Calculated properties

scalar-relativistic r2SCAN run on an isolated pair of neutral Ne and Ti atoms, lowest electronic state found, relative to the separate atoms (remark: not checked against measurements) finished: interaction energy (0.125 Å apart) = 10901.9 eV, interaction energy (0.15 Å apart) = 7946.6 eV, interaction energy (0.2 Å apart) = 4571.1 eV, interaction energy (0.25 Å apart) = 2849.4 eV, interaction energy (0.3 Å apart) = 1905.5 eV, interaction energy (0.35 Å apart) = 1349.6 eV
scalar-relativistic LDA run on Ne + Ag system (two neutral atoms in free space), lowest electronic state found, relative to the separate atoms (remark: not checked against measurements) finished: interaction energy (1.1 Å apart) = 48.93 eV, interaction energy (1.2 Å apart) = 30.82 eV, interaction energy (1.3 Å apart) = 19.33 eV, interaction energy (1.4 Å apart) = 12.13 eV, interaction energy (1.5 Å apart) = 7.624 eV, interaction energy (1.6 Å apart) = 4.813 eV
scalar-relativistic Hartree-Fock run on an isolated pair of neutral Si and Mn atoms, lowest electronic state found, relative to the separate atoms (remark: not checked against measurements) finished: interaction energy (0.45 Å apart) = 984.1 eV, interaction energy (0.5 Å apart) = 733.0 eV, interaction energy (0.6 Å apart) = 434.7 eV, interaction energy (0.7 Å apart) = 273.0 eV, interaction energy (0.8 Å apart) = 170.1 eV, interaction energy (0.9 Å apart) = 105.2 eV
scalar-relativistic PBE0 run on B + Ne system (two neutral atoms in free space), lowest electronic state found, relative to the separate atoms (remark: not checked against measurements) finished: interaction energy (0.05 Å apart) = 10371.4 eV, interaction energy (0.07 Å apart) = 6649.6 eV, interaction energy (0.1 Å apart) = 3993.0 eV, interaction energy (0.125 Å apart) = 2815.5 eV, interaction energy (0.15 Å apart) = 2070.1 eV, interaction energy (0.2 Å apart) = 1223.0 eV
scalar-relativistic ωB97M-V run on an isolated pair of neutral Cl and Ar atoms, lowest electronic state found, relative to the separate atoms (remark: not checked against measurements) finished: interaction energy (0.15 Å apart) = 10766.1 eV, interaction energy (0.2 Å apart) = 6185.1 eV, interaction energy (0.25 Å apart) = 3931.5 eV, interaction energy (0.3 Å apart) = 2723.8 eV, interaction energy (0.35 Å apart) = 1896.6 eV, interaction energy (0.4 Å apart) = 1345.9 eV
scalar-relativistic PBE0 run on Mn + Sn system (two neutral atoms in free space), lowest electronic state found, relative to the separate atoms (remark: not checked against measurements) finished: interaction energy (1.3 Å apart) = 45.87 eV, interaction energy (1.4 Å apart) = 30.25 eV, interaction energy (1.5 Å apart) = 19.71 eV, interaction energy (1.6 Å apart) = 12.77 eV, interaction energy (1.8 Å apart) = 4.771 eV, interaction energy (2 Å apart) = 1.005 eV
scalar-relativistic r2SCAN run on Co + Y system (two neutral atoms in free space), lowest electronic state found, relative to the separate atoms (remark: not checked against measurements; r2SCAN's free Co atom has a configuration that isn't the lowest in CCSD(T)) finished: interaction energy (1.5 Å apart) = 3.187 eV, interaction energy (1.6 Å apart) = 0.143 eV, interaction energy (1.8 Å apart) = -2.249 eV, interaction energy (2 Å apart) = -2.483 eV
scalar-relativistic ωB97M-V run on Li + Ir system (two neutral atoms in free space), lowest electronic state found, relative to the separate atoms (remark: not checked against measurements; lacks spin-orbit coupling, which matters here) finished: interaction energy (0.7 Å apart) = 120.7 eV, interaction energy (0.8 Å apart) = 71.83 eV, interaction energy (0.9 Å apart) = 43.03 eV, interaction energy (1 Å apart) = 25.91 eV, interaction energy (1.1 Å apart) = 15.79 eV, interaction energy (1.2 Å apart) = 9.838 eV